Simulation summary

Compound	Symmetry	Theory	Remark	Magnetization M [Bohr magnetons per atom]
barium tellurate	P2_1/c, No. 14	r2SCAN	-	0.00
paraelectric lithium niobate	-	r2SCAN+rVV10	-	0.00
ordered CaZr0.5Ti0.5GeO5	P-1, No. 2	HSE06	-	0.00
Ba2Al7Si	P-4m2, No. 115	r2SCAN	-	0.00
Er2TeO6	P4_2/mnm, No. 136	HSE06	4f moments left out	0.00
Ba2(CN2)I2	C2/m, No. 12	HSE06	-	0.00
Zn18TaW17N36	P-6m2, No. 187	r2SCAN	-	0.00
Y2GeSe4	Fd-3m, No. 227	r2SCAN+rVV10	-	0.00
ordered Mg0.9375Hg0.0625B9N	R3m, No. 160	r2SCAN	-	0.00
Ca3CuZr4(AsO4)8	Fmm2, No. 42	B3LYP	the magnetic order is undecided	0.02
Ba3SrNb2O9	P6_3/m, No. 176	HSE06	-	0.00
Ag5Se3	P-1	r2SCAN+rVV10	-	0.00